Computed values

We ran MACE-MPA-0 (machine-learned potential) on cesium tin lead chloride (Cs2SnPbCl6) (space group P4/mmm) and found that its energy of mixing from CsPbCl3 and CsSnCl3 in the Pm-3m structure is 2.143 meV/atom.